Simulation summary

Formula & Case & Functional & Remark & Shortest O-Zr bond length between adsorbate and surface [Å] & min d(O–O) (adsorbate–substrate) [Å] & Largest adsorption-induced change in O-O bond length [Å] \\
\hline
O$_{3}$ adsorbed at the bare (001) face of monoclinic ZrO$_{2}$ & coverage 0.93 per nm², intact & r2SCAN+rVV10 & the surface is metastable, as it has a lower form; at best metastable, as a reacted form is lower in r2SCAN+rVV10; a bond of the surface opens & 2.19 & 1.46 & 0.219 \\